DFT results

ordered Mg0.25Zn0.75O [Pm, #6], neutral zinc vacancy (V_Zn) (site 2 of 3), cell size N_atoms = 32
functional: PBE
total spin magnetic moment of the cell: 1.996 μB
maximum local spin moment: 0.286 μB

TiGeO4 [P-421m, #113], neutral germanium vacancy (V_Ge), cell size N_atoms = 24
functional: RPBE
total spin magnetic moment of the cell: 3.94 μB
maximum local spin moment: 0.560 μB

hercynite (Al2FeO4), neutral lithium interstitial defect (Li_i), cell size N_atoms = 28
functional: r2SCAN
total spin magnetic moment of the cell: 0.153 μB
maximum local spin moment: 3.164 μB

hafnium tin sulfide HfSnS4 [P3m1, #156], substitutional phosphorus on the sulfur site (P_S) (site 3 of 4), 25% P-doped
functional: r2SCAN+rVV10
remark: doubtful
total spin magnetic moment of the cell: 0.094 μB
maximum local spin moment: 0.042 μB

ordered SnS1.5Se0.5 [P3m1, #156], substitutional iodine on the sulfur site (I_S) (site 2 of 6), 5.56% I-doped
functional: r2SCAN+D3(BJ)
remark: doubtful
total spin magnetic moment of the cell: 0.394 μB
maximum local spin moment: 0.033 μB

α-V2O5, neutral oxygen vacancy (Vac_O) (2-fold site), cell size N_atoms = 28
functional: PBEsol
remark: doubtful: the moment doesn't fit the electron count, so bands are partly filled on this k-mesh
total spin magnetic moment of the cell: 1.875 μB
maximum local spin moment: 0.344 μB

potassium aluminum fluoride KAlF4 [P4/mbm, #127], neutral aluminum vacancy (V_Al), cell size N_atoms = 24
functional: PBE+D3
total spin magnetic moment of the cell: 3 μB
maximum local spin moment: 0.724 μB

MgTiO3 [C2/m], P substituting for O (3-fold site), 1 in 18
functional: TPSS
total spin magnetic moment of the cell: 1 μB
maximum local spin moment: 0.379 μB